Simulation summary

Task: estimate the LAK on r2SCAN geometries result for an O atom (bonded to 1 In and 2 Ga; 3.08 Å from the defect) at an O vacancy (charge 0; the missing O was bonded to 4 Ga; nearest metals Ga at 1.3 Å, Ga at 1.6 Å, Ga at 2.3 Å, Ga at 2.3 Å and Ga at 3.4 Å) in amorphous indium-gallium oxide (1:5 In:Ga) (remark: such values missed their lab check; a learned potential made the glass).
Answer: quadrupole coupling C_Q of ¹⁷O 2.40 MHz

Q: What does HSE06 on r2SCAN geometries give for an O atom (bonded to 1 In and 2 Ga; to 2 In and 2 Ga without the defect; 2.60 Å from the defect) at an O vacancy holding one H (charge +1; as H on metal; the missing O was bonded to 2 In, 1 Ga and 1 Zn; nearest metals In at 2.1 Å, In at 2.2 Å, Ga at 2.2 Å, Zn at 2.6 Å and Zn at 3.6 Å) in amorphous In-Ga-Zn oxide (In:Ga:Zn = 1:3:2) (remark: such values missed their lab check; a learned potential made the glass)?
A: The quadrupole coupling C_Q of ¹⁷O is 5.81 MHz.